First-principles data

Sn3TiS6Se2 (space group No. 166); r²SCAN; computed widest gap near the Fermi level 0.576 eV; computed gap between filled and empty levels 0.576 eV